Calculated properties

| compound | system | theory | remark | result |
|---|---|---|---|---|
| gaseous Ti(NH2)2(NMe2) | name: diamido(dimethylamido)titanium | ωB97M-V without VV10//ωB97X-D3(BJ) | - | dipole moment 0.28 D |
| reaction Mo(PhEt)2* → Mo(PhEt)* + PhEt* on Mo(110) precovered with 9.1 H per nm² | 1.75 nm² cell, PhEt: ethylbenzene | harmonic transition-state theory on RPBE//rev-vdW-DF2 | the path may rise further; only an estimate, as no saddle converged; may be too fast, as any rise to the separated fragments isn't counted; the reactant is unbound in this method, so this means little | log10 k_fwd (s⁻¹) at 200 °C 0.1; log10 k_fwd (s⁻¹) at 300 °C 2.2; log10 k_fwd (s⁻¹) at 400 °C 3.8 |
| CHCHCHCHC(C)O* dissociation to CCHCHCHC(C)O* + H* at the (211) surface of iridium | - | rev-vdW-DF2 | - | breaking C-H bond distance at the TS 1.49 Å; ν_imag of the transition state (magnitude, slab frozen) 836 1/cm; net Bader charge of the adsorbate at the transition state -0.86 e; ZPVE correction to the forward barrier height -0.12 eV |
| glassy InGaZnO4 | O atom (bonded to 1 In, 1 Ga and 2 Zn; 2.90 Å from the defect) at interstitial H (charge +1; as a hydroxyl; nearest metals Zn at 2.3 Å, Zn at 2.4 Å, Zn at 2.5 Å, In at 2.5 Å and In at 2.7 Å) | r²SCAN | such values missed their lab check; a learned potential made the glass | ¹⁷O quadrupole coupling C_Q (eQV_zz/h) -2.86 MHz; EFG asymmetry parameter η 0.57 |
| P21/c ZrO2 with 3.12% of the cations replaced by Gd and 3.12% by Nb | zero stress, one Zr30GdNbO64 special quasirandom structure (SQS) | HSE | not checked against measurements | mean electronic dielectric constant 4.54 |
| alpha-quartz silica | Se dopant on an O site, total spin moment of 2 μB in the +2 charge state and 1 μB in the +1 charge state, with a metastable structure in the +1 charge state | HISS | the spin is unsure; such values missed their lab check | PL FWHM (0 K, electron capture, initial charge +2) 0.58 eV; free-to-bound emission linewidth at 0 K (hole capture in charge state +1) 0.57 eV |
| isolated system of two neutral thallium atoms | in the lowest electronic state located | scalar-relativistic r²SCAN | - | highest occupied molecular orbital energy at a separation of 1 Å -7.88 eV; highest occupied molecular orbital energy at a separation of 1.1 Å -6.63 eV; highest occupied molecular orbital energy at a separation of 1.2 Å -5.68 eV; highest occupied molecular orbital energy at a separation of 1.3 Å -5.02 eV; highest occupied molecular orbital energy at a separation of 1.4 Å -5.38 eV; highest occupied molecular orbital energy at a separation of 1.5 Å -5.54 eV |
| gas-phase dissociative electron attachment e⁻ + InMe(NMe2)2 → InMe(NMe2) + NMe2⁻ | - | ωB97M-V//ωB97X-D3(BJ) | not checked against measurements | thermochemical threshold at 0 K 2.03 eV |